Computed values

DFT-LDA gives MnYGeO$_5$ (P-1, no. 2) a maximum local spin moment of 3.733 μ_B.
hybrid DFT (HSE06) gives a (001) slab of CoLaO$_3$ (Pnma, no. 62) (8.1 Å thick film) a maximum local spin moment of 1.888 μ_B.
hybrid DFT (HSE06) predicts that a (110) slab of FeCaBa$_2$O$_6$ (Fm-3m, no. 225) (11.5 Å thick film) has a maximum local spin moment of 2.716 μ_B.
HISS gives a (11-20) slab of VInCsCl$_6$ (P312, no. 149) (6.5 Å thick film) (remark: not the ground state) a maximum local spin moment of 2.559 μ_B.
DFT (r2SCAN) predicts that a (010) slab of Sr2PbO4-type Mn$_2$GeO$_4$ (9.3 Å thick film) (remark: not the ground state; doubtful: the result may have an error that comes from the set-up or the analysis) has a maximum local spin moment of 4.325 μ_B.
DFT (PBEsol) predicts that Cu$_2$AgNi (R3m, no. 160) (remark: doubtful) has a maximum local spin moment of 0.246 μ_B.
DFT-LDA gives TaFeBa$_2$O$_6$ (Fm-3m, no. 225) (remark: not the ground state; doubtful: the moment doesn't fit the electron count, so bands are partly filled on this k-mesh) a maximum local spin moment of 3.915 μ_B.
DFT (r2SCAN) gives the (100) surface of Na2SrCoO4 (I-4) (14.2 Å film) a maximum local spin moment of 2.074 μ_B.
hybrid DFT (HSE06) predicts that a (001) slab of MnTlCl$_3$ (Pnma, no. 62) (21.7 Å thick film) has a maximum local spin moment of 4.593 μ_B.
MS1 predicts that Gd$_4$Ca$_3$O$_9$ (R3, no. 146) (remark: doubtful) has a maximum local spin moment of 6.832 μ_B.
r2SCAN-L predicts that NbHoBa$_2$O$_6$ (Fm-3m, no. 225) has a maximum local spin moment of 3.820 μ_B.
DFT (r2SCAN) predicts that CoC$_{14}$N$_2$H$_{18}$O$_5$ (Pm, no. 6) has a maximum local spin moment of 2.593 μ_B.